DFT results

AgAuPdSn (P3m1) by r²SCAN => lattice parameter a 3.147 angstrom, c-axis lattice parameter 8.703 angstrom, crystal density 11.79 g/cm^3, mean nearest-neighbour (NN) spacing 2.762 angstrom, minimum nearest-neighbour distance 2.690 angstrom
Ti5Mo3Al4N4 (P3m1), Ga substituting for Al (site 3 of 4), 8.33% Ga by r²SCAN => lattice parameter a 2.973 angstrom, c-axis lattice parameter 27.13 angstrom, mean dopant-site bond length (CN = 12) 2.871 angstrom, change in average atomic volume 0.008 %
trigonal BaSi2 (P-3m1), Ca substituting for Ba, 5.56% Ca by r²SCAN => lattice parameter a 4.047 angstrom, c-axis lattice parameter 5.359 angstrom, mean dopant-site bond length (CN = 6) 3.211 angstrom, change in average atomic volume -0.854 %
TiSnTe4 (Cmc21) by r2SCAN+rVV10 => lattice parameter a 3.980 angstrom, unit-cell edge length b 16.27 angstrom, c-axis lattice parameter 11.28 angstrom, crystal density 6.156 g/cm^3, mean nearest-neighbour (NN) spacing 2.804 angstrom, average bond length from Ti to its 8 closest atoms 2.922 angstrom